Computed values

[r²SCAN on HSE06 geometries] hafnon (hafnium silicate), vacancy–Ti defect pair (V_O–Ti_Hf), charge -1, spin 1/2, about Cs symmetry, nucleus: Ti with 7 O at 2.11 to 2.27 Å, part of the defect and with the most spin (remark: transition-metal guests' couplings missed their lab check; the orbital term is left out, and may be large; in a test radical the isotropic part was over 25% off the all-electron value): ⁴⁷Ti anisotropic hyperfine coupling b (A∥ = a + 2b) = 17.0 MHz